Calculated properties

We ran HSE06 on a (100)-oriented surface of orthorhombic La2Pd2Cu in Immm, #71 (9.1 Å thick film) (remark: doubtful: it includes the strain energy of another functional's geometry) and found that its surface energy is 1.1 J/m2.
When a (0001)-oriented surface of trigonal Rh2In3 in P-3m1, #164 (10.9 Å thick film) is calculated with PET-OMAD-S (machine-learned potential), the surface energy is 1.1 J/m2.
We ran HSE06 on the (001) surface of Pd4Ag in Immm (6.9 Å film) (remark: doubtful: it includes the strain energy of another functional's geometry) and found that its surface energy is 1.6 J/m2.
When the (10-10) surface of Y6GaAs2 in P-62m (6.8 Å film) is calculated with HSE06 (remark: doubtful: it includes the strain energy of another functional's geometry), the surface energy is 0.7 J/m2.
We ran r2SCAN on a (010)-oriented surface of orthorhombic TiMo3 in Immm, #71 (8.8 Å thick film) and found that its surface energy is 2.8 J/m2.
We ran HSE06 on the (100) surface of Pd3Ni in I4/mmm (3.8 Å film) (remark: doubtful: it includes the strain energy of another functional's geometry) and found that its surface energy is 1.2 J/m2.
When a (100)-oriented surface of tetragonal BaMgCuAs2 in I-4m2, #119 (8.4 Å thick film) is calculated with mBEEF (remark: doubtful: it includes the strain energy of another functional's geometry), the surface energy is 0.6 J/m2.
We ran PBEsol on the (100) surface of SrGeV2O8 in C2/m (4.2 Å film) and found that its surface energy is 1.6 J/m2.
We ran r2SCAN+SOC on the (100) surface of CdSn2Te3 in I4/mmm (8.8 Å film) (remark: doubtful: it includes the strain energy of another functional's geometry) and found that its surface energy is 0.2 J/m2.
We ran r2SCAN on a (110)-oriented surface of tetragonal Zr3TiRh4 in P4/mmm, #123 (8.8 Å thick film) and found that its surface energy is 1.6 J/m2.
We ran HISS on the (10-10) surface of W5Mo3 in R32 (10.2 Å film) (remark: doubtful: it includes the strain energy of another functional's geometry) and found that its surface energy is 4.1 J/m2.
When the (11-20) surface of IrCo4Pt in P-3m1 (7.8 Å film) is calculated with r2SCAN, the surface energy is 2.3 J/m2.